[DFT-PBEsol] Na3Ag3SbAs [R3m]: G_Hill = 12.84 GPa, Hill Young's modulus EH = 33.93 GPa, highest phonon frequency at q = 0 for the cell used in the calculation = 244.4 cm-1, mixing energy relative to Na3Ag3Sb2 and Na3Ag3As2 in the R-3m structure = 3.263 meV atom⁻¹, Poisson's ratio from the Hill-averaged bulk and shear moduli = 0.322, longitudinal wave speed cL in a polycrystal = 3.086 km s⁻¹